Calculated properties

CuBr2 (C2/m)
functional: r2SCAN+rVV10
formation energy from the elements: -0.4 eV per atom
expt.: formation enthalpy = -33.8 kcal/mol (298 K)

CaF5Ni (C2/c, no. 15)
functional: r2SCAN+U
formation energy from the elements: -2.9 eV per atom

CrO6Y2 (C2/c, no. 15)
functional: r2SCAN
formation energy from the elements: -3.0 eV per atom

kaolinite (Al2H4O9Si2)
functional: r2SCAN+rVV10
formation energy from the elements: -2.5 eV per atom
expt.: formation enthalpy = -964.7 kcal/mol (kaolinite, 298 K, solution calorimetry)